Simulation summary

[MACE-MPA-0 (machine-learned potential)] CaIr2Ti (P4/mmm, #123) (remark: without LO-TO splitting): ω_max(Γ) = 264 cm-1
[DFT-HSE06] Cd2Mg2S3Se (P1, #1): computed bandgap energy = 2.70 eV